Computed values

When monoclinic CaCoF₅ (space group C2/m) is calculated with r²SCAN+U, the ΔE to next VB (same spin) is 0.00 eV. We ran DFT (r2SCAN) on SrTiV2O8 (space group P-3m1) and found that its rigidity modulus is 34.7 GPa, its Young modulus is 91.3 GPa, its transverse contraction ratio is 0.32, its mass per unit volume is 3.47 g cm⁻³, its bulk modulus B is 80.2 GPa and its A^U is 0.91. In the lab, PbTiO3 (macedonite, tetragonal perovskite, P4mm) shows a density of 7.82 g/cm³. In the lab, PbTiO3 (tetragonal, P4mm) shows a formation enthalpy of -1145.2 kJ/mol (298 K). When monoclinic PTO (PbTiO₃) (space group Cc) is calculated with DFT (r2SCAN), the ΔE_hull is 85 meV/atom, the cohesive energy (E_coh) is 5.66 eV atom⁻¹, the mass per unit volume is 6.75 g cm⁻³ and the formation energy per atom including spin-orbit coupling is -2.405 eV atom⁻¹. We ran DFT (r2SCAN) on tetragonal AgHgF₄ (space group I4/mcm) and found that its ΔE_hull is 0.0 meV/atom, its cohesive energy (E_coh) is 2.62 eV atom⁻¹, its mass per unit volume is 7.58 g cm⁻³ and its formation energy per atom including spin-orbit coupling is -1.468 eV atom⁻¹.